DFT results

Formula	System	Functional	Remark	QCC C_Q for Zn-67 [MHz]	ηQ
amorphous Ga-Zn oxide (Ga:Zn = 1:1)	Zn atom (bonded to 5 O; 3.07 Å from the defect) at interstitial H (charge -1; as H on metal; nearest metals Zn at 1.7 Å, Zn at 1.7 Å, Zn at 2.8 Å, Zn at 3.1 Å and Ga at 3.2 Å)	r2SCAN	such values missed their lab check; a learned potential made the glass; usually not the lowest form at this charge; the sign means little, as η is near 1	-6.8	0.91